Simulation summary

Compound; Symmetry; Theory; Volume [Å³ per atom]
Ba2Ga2O5 (barium gallium oxide); Imma, #74; r2SCAN; 14.5